Simulation summary

MoCoNiSi6 (I4mm, tetragonal), (100) facet, film thickness 3.6 Å / PBE / density of states within about 0.2 eV of the Fermi energy: 0.608 states/eV per atom
B11 TiCu, (001) facet, film thickness 11.7 Å / rev-vdW-DF2 / density of states within about 0.2 eV of the Fermi energy: 1.106 states/eV per atom